DFT results

interstitial O at the (211) twin boundary in θ-CuAl2, solute coverage of one atom per 0.74 nm² by PBEsol (remark: not checked against measurements) -> energy of the solute at its most stable segregation site minus that at an interstitial site in bulk CuAl₂ -0.41 eV
bare a-InGaZnO₄, C atom (in C2H5O; bonded to 2 H, O and C) of reacted Si(OEt)4 (split into C6H15O3Si (on O and Zn) and C2H5O (on Zn)), 0.86 nm⁻² coverage by r2SCAN+rVV10 (remark: one small patch, and a learned potential made the glass; other products may be lower) -> bond length d(C-H) 1.10 Å, bond length d(C-O) 1.43 Å, C–C bond length 1.51 Å, height relative to the topmost heavy atom of the surface before adsorption 1.4 Å
P(OEt)3 adsorbed on α-cristobalite SiO2(101) with 4.9 single silanols per nm², coverage 0.61 per nm², intact by RPBE-D3//r2SCAN+rVV10 (remark: the same calculation in r2SCAN+rVV10 missed its lab check) -> adsorption energy (negative if bound) -0.90 eV
complexation reaction [VO(OH)₃] + C₂H₅NO₂ ⇌ [VO₂(C₂H₄NO₂)(H₂O)] + H₂O in aqueous medium, ligand, in any protonation state: glycinate by ωB97M-V/C-PCM//B3LYP-D4 with no outer waters (remark: not checked against measurements, and ωB97M-V/SMD's mean absolute error on binding constants is 8.1 log units) -> log10(Keq) at T = 25 °C 2.1
LaCuSb2 (space group P4/nmm), r2SCAN structure by LAK (remark: without dispersion, so weakly bound layers or chains may lie too far apart) -> ρλ along the a axis at constant λ 15.6 ×10⁻¹⁶ Ω m², ρλ along the c axis at constant λ 122 ×10⁻¹⁶ Ω m², ρ0λ from the directionally averaged conductivity in the constant-mean-free-path approximation 22.0 ×10⁻¹⁶ Ω m²
pristine Ru(0001), reaction [C5H14NSi]* + HfCpCl3 → Cl* + [C5H14NSi]Hf(C5H5)Cl2* (HfCpCl3 = trichloro(cyclopentadienyl)hafnium) at a full inhibitor layer of (dimethylamino)trimethylsilane (bound by SiMe3(NMe2) → SiC5H14N* + ½ H2; 1.9 per nm²), 1.57 nm² surface unit cell, gas-phase pressure of 10 Pa by transition-state theory on r2SCAN+rVV10 (remark: not checked against measurements; an unconfirmed saddle; with estimated vibrations) -> log10 of the frequency factor for reaction of the adsorbed molecule in s⁻¹ at 250 °C 12.5, log10 of the first-order rate constant for reaction of the adsorbed species, in s⁻¹, at 250 °C 2.0
loss of one O atom from adsorbed CF₃C(O)O to the Ir(111) surface, leaving CF₃CO* and O* by harmonic transition-state theory on r2SCAN+rVV10//rev-vdW-DF2 (remark: the same calculation in rev-vdW-DF2 missed its lab check on barriers) -> log10 of the rate constant of the forward reaction in s⁻¹ at 200 °C -0.5, log10 of the rate constant of the forward reaction in s⁻¹ at 300 °C 1.8, log10 of the rate constant of the forward reaction in s⁻¹ at 400 °C 3.5, log10(k_rev/s⁻¹) at 300 °C, per site at unit coverages 4.2
monoclinic zirconium(IV) oxide, point defect Nb_Zr, lowest formation energy configuration for each q by DD-r2SCAN (remark: not checked against measurements) -> transition level ε(0/+) measured from the VBM 4.17 eV, shift per unit pressure of the (+1/0) defect level measured from the valence band edge, ET − EV 21 meV/GPa, linear pressure coefficient of E_CBM − ε(+1/0) -19 meV/GPa